DFT results

r²SCAN+rVV10 run on triclinic C8H10BrNO (P-1, no. 2) finished: compression modulus = 17 GPa
DFT (r2SCAN) run on ZrTi2Rh3 (P4/mmm) finished: minimum titanium–rhodium bond distance d_min = 2.58 Å, minimum zirconium–rhodium bond distance d_min = 2.97 Å
r²SCAN+U shifted to the HSE06 gap run on triclinic Sr6MnIn(BO3)6 (P-1, no. 2) finished: direct absorption edge (α = 1 μm⁻¹) = 3.97 eV, calculated onset–gap separation (E_onset − E_gap) = 0.95 eV, direct absorption edge (α = 10 μm⁻¹) = 4.14 eV, α_direct at λ = 589 nm = 0.00 per μm, ideal solar conversion efficiency of a 0.5 micron thick PV cell without phonon-assisted absorption = 0.1 %
DFT (r2SCAN) run on tetragonal Ti4MoRu3 (P4/mmm, no. 123) finished: interband contribution to ε_2 at 0.5 eV = 50, interband contribution to ε_2 at 0.75 eV = 33, interband contribution to ε_2 at 1 eV = 15, interband contribution to ε_2 at 1.25 eV = 24, interband contribution to ε_2 at 1.5 eV = 29, interband contribution to ε_2 at 2 eV = 37
DFT (r2SCAN) run on rhombohedral CuTaO3 (R-3, no. 148) finished: in-plane (ab) hole effective mass = 7.9 m0, hole eff. mass (c direction) = 20 m0
r²SCAN+rVV10 run on monoclinic K2SnBr6 finished: pressure derivative of the band gap = -59.1 meV/GPa, calculated bandgap volume deformation potential α_V = 0.91 eV, calculated rate of change of the minimum vertical gap with the natural logarithm of volume = 0.90 eV, bulk modulus = 15.4 GPa [experimental value: K2SnBr6 (phase not stated): bulk modulus = 12.5 GPa]
DFT (r2SCAN) run on triclinic AuRu(SO4)2 (P-1, no. 2) finished: electron effective mass m_e* at 25° to [101] = 23 m0
DFT (r2SCAN) run on monoclinic Sc2Rh2Zn (C2/c, no. 15) finished: 44 component of the elastic stiffness tensor in Voigt notation = 30.4 GPa, 55 component of the elastic stiffness tensor in Voigt notation = 35.6 GPa, 66 component of the elastic stiffness tensor in Voigt notation = 30.1 GPa, 15 component of the elastic stiffness tensor in Voigt notation = -16.9 GPa, 25 component of the elastic stiffness tensor in Voigt notation = 12.8 GPa, 35 component of the elastic stiffness tensor in Voigt notation = 11.1 GPa
r²SCAN+rVV10 run on monoclinic Na3Tl2TaSe6 (C2/m, no. 12) finished: unscreened plasma energy of the conduction electrons = 1.96 eV, minimum unscreened ħω_p over polarizations = 0.30 eV, energy of the lowest-lying plasmon = 14.20 eV, total solar absorptance of an opaque surface = 62 %, luminous transmittance of a 10 nm thick film = 61 %, bandwidth of hyperbolic dispersion = 0.55 eV
DFT (r2SCAN) run on monoclinic Sr2Mg3Si4 (C2/m, no. 12) finished: maximum ρλ over the transport axes = 83.6 ×10⁻¹⁶ Ω m²
DFT (r2SCAN) run on CaAuGa5 (P4/mmm) finished: gold 5d occupation number per atom = 9.4, band center ε_5d − E_F of occupied Au states = -6.10 eV, gallium 4s occupation number per atom = 1.3, band center ε_4s − E_F of occupied Ga states = -6.10 eV, gallium 4p occupation number per atom = 2.1, band center ε_4p − E_F of occupied Ga states = -3.59 eV
DFT (r2SCAN) run on tetragonal InGa2Sn2 (I4/mmm, no. 139) finished: electronic density of states N(E_F) with SO coupling = 0.34 per eV per atom
r²SCAN+rVV10 run on triclinic C24H26Co (P-1, no. 2) finished: net magnetization = 0.0 μB per atom
DFT (r2SCAN) run on BaAg3Zn2 (Cmcm) finished: average QTAIM atomic volume of Ba = 28.6 Å^3, average QTAIM atomic volume of Ag = 23.2 Å^3, average QTAIM atomic volume of Zn = 16.6 Å^3
DFT (r2SCAN) run on triclinic Fe2Co3Pt (P-1, no. 2) finished: Fe spin moment magnitude (with SOC) = 3.02 μ_B, Co spin moment magnitude (with SOC) = 1.99 μ_B, Pt spin moment magnitude (with SOC) = 0.36 μ_B, net spin moment with SOC = 11.74 μB per formula unit
DFT (r2SCAN) run on orthorhombic SrCaRhP (Amm2, no. 38) finished: perceptual lightness L* = 72, CIELAB red-green coordinate a* = 2, b* = -1, CIELAB chroma C* = 3
DFT (r2SCAN) run on orthorhombic TcAl6 (Cmcm, no. 63) finished: ⟨ε_2^inter⟩ (800–2500 nm) = 25
DFT (r2SCAN) run on tetragonal La2Ni4GaAs3 (P-4m2, no. 115) finished: bare plasma frequency ω_pl = 3.89 eV, rms Fermi velocity ⟨v_F²⟩^(1/2) = 4.51 ×10⁵ m/s, resistivity–mean free path product (ρλ) = 15.3 ×10⁻¹⁶ Ω m², ω_p,min = 3.05 eV, maximum Drude plasma frequency = 4.25 eV, product of resistivity and electron mean free path along the most favourable axis = 12.7 ×10⁻¹⁶ Ω m²
r²SCAN+rVV10 shifted to the HSE06 gap run on monoclinic Rb2PbSnBr6 (P2_1/c, no. 14) finished: calculated onset–gap separation (E_onset − E_gap) = 0.17 eV, direct absorption edge (α = 10 μm⁻¹) = 2.99 eV, α_direct at λ = 589 nm = 0.00 per μm, ideal solar conversion efficiency of a 0.5 micron thick PV cell without phonon-assisted absorption = 15.6 %
DFT (r2SCAN) run on hexagonal Ti6Sn2Sb (P-62m, no. 189) finished: perceptual lightness L* = 73, CIELAB red-green coordinate a* = 2, b* = -5, CIELAB chroma C* = 6
r²SCAN+rVV10 run on monoclinic C3H12GaP (P2_1/m, no. 11) finished: DOS effective mass m_d* of the conduction band = 0.73 m0, conduction-band effective DOS at room temperature = 1.6e+19 per cm³, energy distance from the lowest conduction band to the next = 0.27 eV, hole effective mass m_h* = 1.7 m0, hole density-of-states effective mass = 5.5 m0, effective DOS N_v (T = 300 K) = 3.3e+20 per cm³
r²SCAN+U run on TlNpNbO6 (P-31c) finished: volume per atom = 18 A^3/atom
r²SCAN+U run on FeAl2F9 (P-3m1) finished: minimum aluminum–fluorine bond distance d_min = 1.80 Å, minimum iron–fluorine bond distance d_min = 1.92 Å
DFT (r2SCAN) run on LaNi2Ga4 (Pnma) finished: maximum ρλ over the transport axes = 32.2 ×10⁻¹⁶ Ω m²